| Formula | Case | Theory | Remark | Result |
|---|---|---|---|---|
| an adlayer of N(CH3)2 on Mo/Si-terminated tetragonal MoSi2(110) | 1.25 nm² cell | RPBE//rev-vdW-DF2 | not checked against measurements | mean formation energy per adsorbate (5.6 per nm², against CH4(g), NH3(g) and H2(g)) 3.10 eV |
| nitrogen adatom layer on the IrAl(110) surface exposing both aluminum and iridium | simulation cell of 1.02 nm² in the surface plane | RPBE//rev-vdW-DF2 | not checked against measurements | mean formation energy per adsorbate (1.0 per nm², against N2(g)) 0.61 eV; mean formation energy per adsorbate (3.9 per nm², against N2(g)) 0.66 eV |
| SiF adsorbed on Ir(111) | simulation cell of 1.03 nm² in the surface plane | RPBE//rev-vdW-DF2 | the surface itself rearranges; at best metastable in rev-vdW-DF2; a forced packing, past saturation | mean formation energy per adsorbate (15.5 per nm², against HF(g), SiH4(g) and H2(g)) -1.05 eV |
| NH2 adsorbed on Ni(111) | simulation cell of 0.85 nm² in the surface plane | RPBE//rev-vdW-DF2 | not checked against measurements | mean formation energy per adsorbate (9.4 per nm², against NH3(g) and H2(g)) 0.36 eV |
| atomic Al overlayer on NiAl(110) with both Al and Ni exposed | simulation cell of 0.94 nm² in the surface plane | RPBE//rev-vdW-DF2 | not checked against measurements; at best metastable in rev-vdW-DF2 | mean formation energy per adsorbate (14.9 per nm², against Al(s)) -0.15 eV |
| an adlayer of atomic Cl on Si-terminated TaSi2(10-12) | 1.53 nm² cell | optB88-vdW//rev-vdW-DF2 | not checked against measurements | mean formation energy per adsorbate (0.7 per nm², against Cl2(g)) -2.20 eV; mean formation energy per adsorbate (2.6 per nm², against Cl2(g)) -2.20 eV; mean formation energy per adsorbate (3.9 per nm², against Cl2(g)) -2.19 eV; mean formation energy per adsorbate (5.2 per nm², against Cl2(g)) -2.19 eV; mean formation energy per adsorbate (6.5 per nm², against Cl2(g)) -2.14 eV |
| adsorbed layer of N atoms on Si-terminated Mo5Si3(110) | simulation cell of 1.01 nm² in the surface plane | r2SCAN+rVV10//rev-vdW-DF2 | not checked against measurements | mean formation energy per adsorbate (1.0 per nm², against N2(g)) -1.07 eV |
| Cp adlayer on aluminum-terminated Al3Ti(110) | simulation cell of 1.4 nm² in the surface plane | r2SCAN+rVV10//rev-vdW-DF2 | not checked against measurements | mean formation energy per adsorbate (0.7 per nm², against CH4(g) and H2(g)) 5.94 eV; mean formation energy per adsorbate (1.4 per nm², against CH4(g) and H2(g)) 5.95 eV; mean formation energy per adsorbate (2.1 per nm², against CH4(g) and H2(g)) 5.99 eV; mean formation energy per adsorbate (2.9 per nm², against CH4(g) and H2(g)) 6.05 eV; mean formation energy per adsorbate (3.6 per nm², against CH4(g) and H2(g)) 6.14 eV; mean formation energy per adsorbate (4.3 per nm², against CH4(g) and H2(g)) 6.21 eV |